According to transition-state theory on HSE06-D3(BJ)//r2SCAN+rVV10, MoCl5 adsorbed on a full inhibitor layer of CF3COOH (bound by CF3COOH + OH* → C2O2F3* + H2O; 3.4 per nm²), less one molecule per cell, on amorphous SiO2 with 4.1 OH per nm² (1.45 nm² cell, gas at 10 Pa) (remark: not checked against measurements; one patch of a glass that a learned potential made; the slab has a lower form; with estimated vibrations) has a log10 of the equilibrium fractional coverage by the intact molecule at 400 °C, ignoring reactions of -7.7.